Task: estimate the PBEsol result for a (001)-oriented surface of orthorhombic Ag2 Ra1 Se4 Sn1 (I222) (slab thickness = 8.5 Å).
Answer: surface energy per unit area 0.27 J/m²

Q: What does r2SCAN give for a (001)-oriented surface of cubic titanium diselenide (Fd-3m) (slab thickness = 12.6 Å)?
A: The surface energy per unit area is 0.39 J/m².

Task: estimate the PBEsol result for a (100)-oriented surface of orthorhombic Al1 Au2 (Pnma) (slab thickness = 10.2 Å).
Answer: surface energy per unit area 1.32 J/m²

Task: estimate the HSE06 result for a (110)-oriented surface of monoclinic Cd1 Na1 S3 Sb1 (C2/c) (slab thickness = 8.5 Å).
Answer: surface energy per unit area 0.34 J/m²

Task: estimate the MACE-MPA-0 (machine-learned potential) result for the (110) surface of NiB (I41/amd) (4.1 Å film).
Answer: surface energy per unit area 1.66 J/m²

Q: What does optB88-vdW give for a (100)-oriented surface of tetragonal Au1 Cl6 Cs2 Cu1 (I4/mmm) (slab thickness = 7.1 Å) (remark: doubtful: it includes the strain energy of another functional's geometry)?
A: The surface energy per unit area is 0.26 J/m².

Task: estimate the r2SCAN result for a (110)-oriented surface of orthorhombic Cu1 O4 Y2 (Cmce) (slab thickness = 4.9 Å).
Answer: surface energy per unit area 1.77 J/m²

Task: estimate the PET-OMAD-S (machine-learned potential) result for the (010) surface of ZrTe2 (C2/m) (5.8 Å film).
Answer: surface energy per unit area 0.96 J/m²

Task: estimate the optB86b-vdW result for a (100)-oriented surface of tetragonal Bi1 Ca1 I1 O2 (I4mm) (slab thickness = 9.9 Å) (remark: doubtful: it includes the strain energy of another functional's geometry).
Answer: surface energy per unit area 0.91 J/m²

Task: estimate the HSE06 result for a (110)-oriented surface of cubic Ag1 F6 Ni1 Rb2 (Fm-3m) (slab thickness = 11.9 Å) (remark: doubtful: it includes the strain energy of another functional's geometry).
Answer: surface energy per unit area 0.31 J/m²

Task: estimate the PET-OMat-S (machine-learned potential) result for a (010)-oriented surface of orthorhombic Ga4 Sr3 (Immm) (slab thickness = 7.1 Å).
Answer: surface energy per unit area 0.57 J/m²

Q: What does r2SCAN+D3(BJ)-ATM give for a (110)-oriented surface of monoclinic calcium pyrovanadate (C2/m) (slab thickness = 5.6 Å)?
A: The surface energy per unit area is 0.76 J/m².

Q: What does MACE-MPA-0 (machine-learned potential) give for a (10-10)-oriented surface of rhombohedral Rh2 Ta3 V3 (R32) (slab thickness = 4.0 Å)?
A: The surface energy per unit area is 2.48 J/m².

Q: What does r2SCAN give for the (11-20) surface of Mg2LaZn2Sn2 (R-3m) (7.0 Å film)?
A: The surface energy per unit area is 0.67 J/m².

Task: estimate the PBEsol result for the (110) surface of CoPtNi3Al3 (P4mm) (8.0 Å film).
Answer: surface energy per unit area 2.02 J/m²

Task: estimate the PET-OMat-S (machine-learned potential) result for the (110) surface of TiTaIr2 (P4/mmm) (6.1 Å film).
Answer: surface energy per unit area 2.41 J/m²